Calculated properties

At the PBEsol on HSE06 geometries level, Hf substituting for Al (Hf_Al) in wurtzite aluminium nitride (P63mc) (charge -1, spin 1, about Cs symmetry, nucleus: Al with 4 N at 1.87 to 1.91 Å, 5.35 Å from the atom with the most spin, mean of 2 alike) (remark: the ground state is unsure) shows a quadrupole coupling constant C_Q(²⁷Al) of 2.50 MHz and a ∫(ρ↑ − ρ↓) dV over the atom's Voronoi cell of 0.009 electrons.